First-principles data

An O atom (bonded to 3 Ga; 2.74 Å from the defect) at interstitial H (charge +1; as a hydroxyl; nearest metals Ga at 2.3 Å, In at 2.5 Å, In at 2.8 Å, In at 3.1 Å and Zn at 3.2 Å) in amorphous InGaZnO₄ cooled from the melt at 3 K/ps was studied in r2SCAN (remark: such values missed their lab check; a learned potential made the glass), where its ¹⁷O quadrupolar coupling constant C_Q equals 5.31 MHz and its asymmetry parameter of the nuclear quadrupole interaction equals 0.59.